1. CdCaO<sub>2</sub> (space group R-3m): DFT (PBEsol) static dielectric constant 16.3
2. RaS<sub>2</sub> (space group C2/c): DFT (PBEsol) static dielectric constant 10.0
3. Gd2S3-type Y2O3 (space group Pnma): DFT (PBEsol) static dielectric constant 24.6; vs lab value: Y2O3 (Ia-3): static permittivity = 15 (approximate value)
4. BiLaLi<sub>2</sub>Te<sub>4</sub> (space group P2/m), in the unit cell of Li<sub>2</sub>YBiTe<sub>4</sub>: DFT (r2SCAN) static dielectric constant 54.8